DFT results

1. ScSiGeTaO8 [I-4m2], +2.4% biaxial strain in the (001) plane: r2SCAN mh* (harmonic average over directions) 2.570 m_e, strain energy per atom 13.41 meV per atom, direction-averaged in-plane stress σip (positive for tension) 8.306 GPa
2. C4H6Cl10Ge4 [P-1, No. 2]: r2SCAN+D3(BJ) mh* (harmonic average over directions) 1.776 m_e